Computed values

Calculations on trigonal ordered Si0.5Sn0.5 [P3m1, no. 156] ((10-10) plane strained biaxially by +1.2%) with hybrid DFT (HSE06) yield an electronic density of states near the Fermi level (within about 0.2 eV) of 0.117 states/eV per atom. With LAK, we obtain for hexagonal V2CPb [P6_3/mmc, no. 194] (using the V2CSn cell parameters) an electronic density of states near the Fermi level (within about 0.2 eV) of 0.572 states/eV per atom. Calculations on monoclinic NbCdI4 [C2/m, no. 12] (using the VCdI4 cell parameters) with rVV10 yield an electronic density of states near the Fermi level (within about 0.2 eV) of 1.053 states/eV per atom. With DFT (LDA), we obtain for Ti3CuB4 [Pmmm] an electronic density of states near the Fermi level (within about 0.2 eV) of 0.372 states/eV per atom. With DFT (LDA), we obtain for ScTiP2 [R-3m] (at 5 GPa) an electronic density of states near the Fermi level (within about 0.2 eV) of 0.506 states/eV per atom and a mean Fermi speed of 4.387 10⁵ m/s. With DFT (LDA), we obtain for tetragonal V2Mn [I4/mmm, no. 139] ((110)-plane biaxial strain: -1.5%, cell clamped out of plane) an electronic density of states near the Fermi level (within about 0.2 eV) of 0.455 states/eV per atom, a mean Fermi speed of 5.731 10⁵ m/s, a strain energy E_s of 9.623 meV per atom and an average in-plane stress (tensile positive) of -9.197 GPa. Calculations on Hf2RuAu [Fm-3m] with WC+SOC yield an electronic density of states near the Fermi level (within about 0.2 eV) of 0.805 states/eV per atom and a mean Fermi speed of 4.605 10⁵ m/s. With DFT (PBEsol), we obtain for orthorhombic W2Co3Al [Cmmm, no. 65] ((001) plane strained biaxially by -1.2%) an electronic density of states near the Fermi level (within about 0.2 eV) of 0.787 states/eV per atom, a strain energy E_s of 5.110 meV per atom and an average in-plane stress (tensile positive) of -5.431 GPa.